Compound	System	Method	Remark	Result
indium gallium oxide (amorphous, 3 In per 1 Ga)	O atom (bonded to 3 In and 1 Ga; 2.61 Å from the defect) at an O vacancy with one H 3.6 Å away (charge -1; as H on metal; the missing O was bonded to 3 In and 1 Ga; the metals nearest to the vacant site are Ga at 1.3 Å, In at 1.7 Å, In at 2.6 Å, In at 2.6 Å and In at 3.7 Å)	LAK on r²SCAN geometries	such values missed their lab check; a learned potential made the glass; metals trap two of the electrons, and in HSE06 such forms are almost never as stable as charge +1	¹⁷O quadrupole coupling C_Q (eQV_zz/h) 2.53 MHz
excess Sb atom in non-crystalline Ta2N	relaxed from the largest voids, site-averaged	RPBE on r²SCAN geometries	the same calculation in r2SCAN missed its lab check; a learned potential made the glass; other atoms move most in some hops; an estimate, as the glass settled further at some sites; some hops don't start from their lowest state; single hops understate the barrier to diffusion	E_sol at the saddle point of the easiest hop, referenced to bulk Sb 2.73 eV